DFT results

P42/nmc-phase Hf0.75Zr0.25O2 with 6.25% O-site vacancies left uncompensated, σ = 0, single SQS configuration, Hf24Zr8O60 / r²SCAN (remark: not checked against measurements; the tetragonal cell is distorted, and is tetragonal only on average; the cell is held, and may deform if free) / average high-frequency dielectric constant ε∞ 5.75
monoclinic HfO2 of space group P21/c doped with La (12.5% of cation sites) and Ge (6.25% of cation sites), compensated by vacancies on 3.12% of O sites, σ = 0, single SQS configuration, Hf26La4Ge2O62 / LDA (remark: not checked against measurements) / average high-frequency dielectric constant ε∞ 4.96
polar orthorhombic (Pca21) Hf0.5Zr0.5O2 with Gd on 18.8% of the cation sites and compensating vacancies on 4.69% of the O sites, stress-free, one quasi-random Hf13Zr13Gd6O61 cell / r²SCAN (remark: not checked against measurements; the polar phase is strongly distorted; a more distorted form of the stress-free polar phase is lower) / average high-frequency dielectric constant ε∞ 4.67
m-phase HfO2 (P21/c) containing aluminum at 3.12% and niobium at 3.12% of all cations, σ = 0, single SQS configuration, Hf30AlNbO64 / LDA (remark: not checked against measurements) / average high-frequency dielectric constant ε∞ 5.02